titanium monosilicide in Pnma, no. 62, Ar at a vacancy trap on the Ti sublattice, Ar adjacent to 7 Si and 4 Ti | r2SCAN meta-GGA | d_min(Ar-Si) 2.51 Å | d_min(Ar-Ti) 2.76 Å | d(Ar–V_Ti) with the vacancy at the nearest ideal Ti site 0.54 Å
glassy GeSe₂, reaction Ge-Se + HF → Ge-F + H-Se of one molecule with one Ge-Se bond, for one representative 2.37 Å Ge–Se bond, attacked Ge coordinated by 4 Se, leaving Se by 2 Ge, Ge–Se–Ge angle 98° | r2SCAN+rVV10 (remark: this method missed its lab check on reaction energies; a learned potential made the glass) | change in Gibbs free energy on reaction at 1 bar per gaseous species and 25 °C 0.54 eV | change in Gibbs free energy on reaction at 1 bar per gaseous species and 400 °C 1.05 eV | change in Gibbs free energy on reaction at 1 bar per gaseous species and 900 °C 1.70 eV
dimerized Si(100)-(2×1) with one terminal Si-H bond per dimer atom, etch step (*Si)2(*SiH)SiI + HI(g) → (*Si)(*SiH)SiI2 + *SiH (HI breaking the Si-Si back bond), A_cell = 1.18 nm² | r2SCAN+rVV10 | length of the newly formed Si–I bond in the product 2.71 Å | length of the newly formed Si–H bond in the product 1.60 Å
Ge(111), with one H on each top Ge atom, etch step (*Ge)SiHF2 → *GeH + SiF2(g) (SiF2 leaving), 1.25 nm² cell | transition-state theory on HSE06-D3(BJ)//r2SCAN+rVV10 (remark: r2SCAN+rVV10 missed its lab check on barriers) | log₁₀ k at 25 °C (barrier crossing, k in s⁻¹) -27.6 | log₁₀ k at 250 °C (barrier crossing, k in s⁻¹) -10.1 | log₁₀ k at 600 °C (barrier crossing, k in s⁻¹) -0.8
SiO₂(101) (α-cristobalite, 4.9 single silanols/nm²), band of the O-H stretch of weakly hydrogen-bonded OH bonded to Si (2 modes per cell) at the reacting site after the step O-H* + SiMe3(NMe2) → O-SiMe3* + HNMe2, 1.6 nm² per periodic cell | GGA-PBEsol (remark: not checked against measurements; the product may have lower forms; rough, from few k-points) | IR intensity per cell summed over both in-plane directions 750 km/mol
amorphous In-Zn oxide (In:Zn = 1:2), In atom (bonded to 5 O and 1 H; to 5 O without the defect; 1.92 Å from the defect) at interstitial H (charge -1; as H on metal; nearest metals Zn at 1.9 Å, In at 1.9 Å, Zn at 1.9 Å, Zn at 3.2 Å and Zn at 3.2 Å) | LAK on r2SCAN geometries (remark: such values missed their lab check, which had only other elements; a learned potential made the glass; usually not the lowest form at this charge; includes a lasting rearrangement of the glass) | ¹¹⁵In quadrupolar coupling constant C_Q 280 MHz
bare anatase TiO2(101), surface O atom (bonded to 3 Ti, and to Ta of the adsorbate; 0.5 Å below the adsorbate-free surface's top heavy atom) beside the adsorbed product of the step Ta(NMe2)5 → Ta(NMe2)4* + NMe2*, coverage 0.86 per nm² | HSE06 ΔSCF on r2SCAN+rVV10 geometries (remark: its lab check passed, but had no case like this; the product may have lower forms) | O 1s binding energy (referenced to the vacuum level of the adsorbate-free surface, calibrated to one measured line) 535.97 eV | E_B(O 1s) − E_B(substrate O 1s) 0.32 eV
clean GaN(101̄0), surface Ga atom (bonded to 3 N, and to N of the adsorbate; level with the adsorbate-free surface's top heavy atom; one of 2 alike) beside the adsorbed product of the step N2H4 → NHNH2* + H* (N2H4 dissociates at a bond to H), 1.01 nm⁻² coverage | HSE06 ΔSCF on r2SCAN+rVV10 geometries (remark: its lab check passed, but had no case like this; the product may have lower forms) | E_B(Ga 2p3/2) − E_B(substrate Ga 2p3/2) 0.27 eV
non-crystalline Ga₂O₃, O atom (bonded to 3 Ga; 2.36 Å from the defect) at an O vacancy (charge +2; the missing O was bonded to 3 Ga; nearest metals Ga at 2.1 Å, Ga at 2.2 Å, Ga at 3.0 Å, Ga at 3.1 Å and Ga at 3.3 Å) | HSE06 on r2SCAN geometries (remark: such values missed their lab check; a learned potential made the glass) | C_Q(¹⁷O) 5.98 MHz
ordered AlSb₀.₅As₀.₅ in P4̄m2, no. 115, Ni interstitial (Niᵢ), atomically ordered alloy | r2SCAN+rVV10 with HSE06 band edges (remark: a lower state may be missing; spin-orbit coupling matters here, and is left out; less sure for a partly filled d or f shell; a charge may not be stable) | ε(+2/+1) − E_v 0.01 eV | E_c − ε(+2/+1) 1.33 eV
wurtzite AlN in P63mc, B on Al's site next to Zr on Al's site, charge 0, spin 1/2, about C1 symmetry, nucleus: N with 3 Al at 1.86 to 1.87 Å and 1 Zr at 2.11 Å, 2.11 Å from the atom with the most spin | HSE06 hybrid DFT | smallest-magnitude principal value of the ¹⁴N hyperfine tensor 1.91 MHz | principal component of A(¹⁴N) with the second-largest magnitude -3.15 MHz | A(¹⁴N) principal value (largest in magnitude) -3.25 MHz | core spin-polarisation contribution to the ¹⁴N Fermi contact term -0.94 MHz
third TS in the aqueous-phase cleavage of the Si-N bond of SiF₃-N(SiH₃)₂ (a cluster model of silicon nitride) by F⁻ ion, 6 further explicit waters, etchant at 1 mol/L, associative path; at this point: 2 H transfers | ωB97M-V/SMD//B3LYP-D4 | Wiberg bond index of the Si–N bond to the leaving group 0.48 | IAO atomic charge at the Si centre 1.94 e | IAO charge on the leaving N -1.20 e
slab model of the antipolar orthorhombic Pbca Hf₀.₅Zr₀.₅O₂ (100) surface (free-standing, 6 cation layers), indexed with a = 10.0 Å, b = 5.2 Å, c = 5.1 Å, alternating Hf/Zr layers, coverage of 1 HF per 27 Å² surface cell on each side | HSE06 on r2SCAN+rVV10 geometries (remark: not checked against measurements; sensitive to the arrangement of H) | vacuum-level difference ΔE_vac between the two sides (absolute value) 0.02 eV
nickel monosilicide in Pnma, no. 62, Iᵢ migration, I sitting on an Si site, Si displaced, lowest-diffusivity direction, parallel to [001] | RPBE + harmonic transition-state theory on rescaled r2SCAN geometries and vibrations (remark: not checked against measurements; the lowest interstitial has a host atom off its site, which may take a high barrier to reach; the small cell strains the interstitial, raising its energy; the small cell strains the saddle, raising its energy; one saddle of the network is mostly a move of host atoms, with an assumed prefactor; most of the impurity would be trapped at vacancies, so a measured diffusivity would be lower) | log10 diffusivity (m²/s, T = 100 °C) -34.3 | log10 diffusivity (m²/s, T = 400 °C) -22.0 | log10 diffusivity (m²/s, T = 800 °C) -16.4 | diffusion activation energy Q (from the slope of the Arrhenius plot at 400 °C) 2.03 eV | log10 of the diffusion pre-exponential factor D_0 (m²/s) at 400 °C -6.8
indium gallium oxide (amorphous, 1 In per 5 Ga), O atom (bonded to 1 In and 2 Ga; 3.56 Å from the defect) (the lower in coupling of 2 such) at an O vacancy holding one H (charge +1; as H on metal; the missing O was bonded to 3 Ga; nearest metals Ga at 1.8 Å, Ga at 1.9 Å, Ga at 2.2 Å, Ga at 3.6 Å and Ga at 3.8 Å) | LAK on r2SCAN geometries (remark: such values missed their lab check; a learned potential made the glass) | C_Q(¹⁷O) 5.02 MHz
an O vacancy with added NH near the interface of SiO2 on Si(001) (model 2), 1.4 Å into the amorphous SiO2 from interface 1 | r2SCAN meta-GGA (remark: one site in one model; not checked against measurements) | passivation reaction energy (exothermic negative), exchanging atoms with N₂ and H₂ gas molecules, Fermi level at mid-gap of silicon -2.37 eV | reaction energy for defect + NH₃ → passivated defect + H₂ (negative if exothermic), Fermi level at midgap of Si -1.38 eV
otherwise clean GaAs(110) surface, reaction Al(CH3)2* → AlCH3* + CH3* (decomposition of an adsorbed fragment; the group's CH3 moves to a surface Ga atom that is bonded to its site, and its Al atom bonds to a surface As atom that is two bonds from its site) at two bonded surface atoms (Ga-CH3 and As-Al(CH3)2), in-plane supercell area 1.35 nm² | r2SCAN+rVV10 (remark: not checked against measurements; the initial surface has a lower form; the surface rearranged as it relaxed) | reaction energy (ΔE_rxn) 0.24 eV | energy of reaction to the product, lowest-energy site found 0.18 eV
gas-phase NiCl₂ + AlI₃ ligand-exchange product complex before dissociation into NiClI and AlClI₂, spin triplet | ωB97X-V | length of the additional Ni-I bond between the two reactants 2.71 Å | Mayer bond index of the additional Ni–I bond joining the two reactants 0.56 | length of the additional Cl-Al bond between the two reactants 2.20 Å | Mayer bond index of the additional Cl–Al bond joining the two reactants 0.84 | overall charge on the first reactant's atoms by Hirshfeld (stockholder) partitioning 0.00 e | fragment spin population of reactant 1 1.71
monoclinic β-Ga₂O₃ (C2/m) with 8.33% of the Ga atoms replaced by Re (3.2×10²¹ cm⁻³), dopants: neutral and periodic, site neighbors: 6 O, lattice: undoped r2SCAN, SOC: off | r2SCAN meta-GGA (remark: not checked against measurements; dopant states pin the Fermi level, so the carrier count is an estimate) | centroid of the lowest minority-spin Re d-derived conduction-band level above the VBM 3.77 eV | E_d,min − E_V for the lowest minority-spin Re d level in the conduction band 3.43 eV | E_top(lowest minority-spin Re d, CB) − E_VBM 3.89 eV | filling fraction of the lowest-lying minority-spin Re d state in the conduction band 88 % | localisation on the Re atom of the lowest minority-spin Re d band in the conduction band 81 %
GaF₃ (011̄2) with one GaF₃ unit added, reaction Ga* + 3 F* + 3 CH3OH(g) → Ga(OCH3)3(g) + 3 HF(g) at the added Ga atom (originally bonded to 6 F), 2.01 nm² slab cell | RPBE//r2SCAN+rVV10 (remark: r2SCAN+rVV10 missed its lab check on which materials etch) | overall energy of reaction per atom etched 1.93 eV
the reaction Al(C2H5)F* → AlF* + C2H5* on Al-terminated Ni2Al3(10-11) | harmonic transition-state theory on RPBE//rev-vdW-DF2 (remark: the barrier may be too low, as DFT didn't follow the whole path) | log10 k_f(200 °C) in s⁻¹ 7.1 | log10 k_f(300 °C) in s⁻¹ 8.0 | log10 k_f(400 °C) in s⁻¹ 8.7 | log10 of the reverse rate constant in s⁻¹ at 300 °C, per site at unit coverages 4.1
baddeleyite-type hafnium(IV) oxide, Lu at the Hf position neighboring Zr at the Hf position (Lu_Hf–Zr_Hf), charge +1, spin 1, about C1 symmetry, nucleus: Lu with 7 O at 2.13 to 2.43 Å, part of the defect, 2.25 Å from the atom with the most spin | HSE06 hybrid DFT (remark: the isotropic part lacks core polarization) | isotropic ¹⁷⁵Lu hyperfine coupling a -18.4 MHz | anisotropic ¹⁷⁵Lu hyperfine constant b (A∥ = a + 2b) 4.66 MHz
hydroxyl-terminated wurtzite ZnO(0001) with bridging OH at a surface density of 5.6 nm⁻², surface Zn atom (bonded to 4 O; 1.3 Å below the adsorbate-free surface's top heavy atom) beside intact adsorbed SiH4, 0.92 nm⁻² coverage | r2SCAN ΔSCF on r2SCAN+rVV10 geometries (remark: its lab check passed, but had no case like this; the slab has an unscreened polarization field; the slab's own field lowers the top's lines by roughly 0.2 eV against the substrate's; its calibration, in a metal, may not carry over; at best metastable, as a reacted form is lower; a bond of the surface opens) | Zn 2p3/2 binding energy (referenced to the vacuum level of the adsorbate-free surface, calibrated to one measured line) 1024.48 eV
bare molybdenum (110) substrate, band of the umbrella of CH3 bonded to C (4 modes per cell) at the reacting site after the step SiH3(NiPr2) → SiH3* + NiPr2*, 1.1 nm² per periodic cell | rev-vdW-DF2 (remark: such values missed their lab check in r2SCAN+rVV10; the product may have lower forms) | harmonic vibrational frequency (intensity-weighted average) 1353 cm^-1